DFT results

Th2N2S [P-3m1], (11-20) surface, 15.9 Å film
functional: DFT (r2SCAN)
electron affinity (EA): 1.93 eV

Sb2SeTe2, isolated sheet
functional: mTASK
electron affinity (EA): 3.97 eV